Computed values

With r2SCAN, we obtain for Au4GeSb3 in Pm-3m a density of states within about 0.4 eV of the Fermi level of 0.443 states/eV per atom.
With r2SCAN, we obtain for Nb_Ti in Ti3Pd in Pm-3n (1 in 24) a density of states within about 0.4 eV of the Fermi level of 1.196 states/eV per atom.
Experiment gives Fe3O4 (Fd-3m) an ordered moment of 4 μB (powder, for Fe, 298 K, A (tetrahedral) site, room temperature uncertain). Calculations on cubic ferroferric oxide with LDA yield a density of states within about 0.4 eV of the Fermi level of 0.830 states/eV per atom, a spin polarisation near the Fermi level of -29.81 % and a largest spin moment on one atom of 4.070 μB.
With LDA, we obtain for Pt_Mo in TiMoSi in Pnma (1 in 8) a density of states within about 0.4 eV of the Fermi level of 0.612 states/eV per atom.
With PBEsol, we obtain for Ta2V3Re6Si in Amm2 a density of states within about 0.4 eV of the Fermi level of 0.484 states/eV per atom and an energy of mixing from V5Re6Si and Ta5Re6Si in the Cmmm structure of 38.64 meV/atom.
Calculations on Ta_Sb in Cu3SbSe4 in I-42m (1 in 4) with PBEsol yield a density of states within about 0.4 eV of the Fermi level of 0.362 states/eV per atom.
Calculations on Sr3Pt4Zn4 in Immm with GAM (remark: doubtful) yield a density of states within about 0.4 eV of the Fermi level of 0.355 states/eV per atom.
With PBEsol, we obtain for Fe substituting for Si in Hf5Si3 in P63/mcm (8.33% Fe) a density of states within about 0.4 eV of the Fermi level of 0.601 states/eV per atom, a spin polarisation near the Fermi level of -0.58 %, a net spin moment of the cell of 0.621 μB and a largest spin moment on one atom of 0.624 μB.
Calculations on Ca_Ti in 211 MAX phase Ti2AlC (1 in 16) with vdW-DF3-opt2 yield a density of states within about 0.4 eV of the Fermi level of 0.488 states/eV per atom.
Calculations on neutral Pd_Al in RhPdNiAl in F-43m (32-atom cell) with r2SCAN yield a density of states within about 0.4 eV of the Fermi level of 0.689 states/eV per atom, a spin polarisation near the Fermi level of -61.71 % and a largest spin moment on one atom of 1.023 μB.
Calculations on neutral Nb_Pd (site 5 of 5) in NbPd14Al in P4/mmm (32-atom cell) with HSE06 yield a density of states within about 0.4 eV of the Fermi level of 0.461 states/eV per atom.
With r²SCAN+rVV10, we obtain for Zn_In in In4Ga3AlSe8 in P-42m (1 in 8) a density of states within about 0.4 eV of the Fermi level of 0.080 states/eV per atom.
With PBEsol, we obtain for neutral V_N in Mg2Sc6N in Fm-3m (36-atom cell) a density of states within about 0.4 eV of the Fermi level of 1.272 states/eV per atom.
Calculations on Zn substituting for Al (site 6 of 10) in Ag3Al5 in P3m1 (10% Zn) with HSE06 yield a density of states within about 0.4 eV of the Fermi level of 0.280 states/eV per atom.
Calculations on Pt7Cu in Fm-3m with PBEsol+SOC yield a density of states within about 0.4 eV of the Fermi level of 1.106 states/eV per atom.
Calculations on neutral La_Ca in Ca2La4As3N2 in I4/mmm (33-atom cell) with r²SCAN+rVV10 yield a density of states within about 0.4 eV of the Fermi level of 0.248 states/eV per atom.
With PBEsol, we obtain for Si substituting for Ge in HfTaGe in I4/mmm (1 in 10) a density of states within about 0.4 eV of the Fermi level of 0.464 states/eV per atom.
Calculations on Zr4CoIrPt2Cu4Al4 in I-42m with optB86b-vdW yield a density of states within about 0.4 eV of the Fermi level of 0.543 states/eV per atom.
Calculations on C substituting for N (site 2 of 4) in YSc6N7 in Immm (7.14% C) with PBEsol yield a density of states within about 0.4 eV of the Fermi level of 0.146 states/eV per atom.
With TASK, we obtain for P_B in CrB-type tungsten monoboride (25% P) a density of states within about 0.4 eV of the Fermi level of 0.375 states/eV per atom.
Calculations on neutral V_In (12-fold site) in Ag4CuIn in Cm (36-atom cell) with PBEsol yield a density of states within about 0.4 eV of the Fermi level of 0.289 states/eV per atom.
Calculations on Fe_Pt in Cr3Si-type V3Pt (1 in 8) with r2SCAN yield a density of states within about 0.4 eV of the Fermi level of 1.096 states/eV per atom.
Calculations on Hg_In (site 1 of 2) in Pd12CuIn3 in P4/mmm (1 in 6) with r²SCAN-L yield a density of states within about 0.4 eV of the Fermi level of 0.816 states/eV per atom.
With r2SCAN, we obtain for neutral V_Y in YRhAu2 in P4/mmm (32-atom cell) a density of states within about 0.4 eV of the Fermi level of 0.322 states/eV per atom.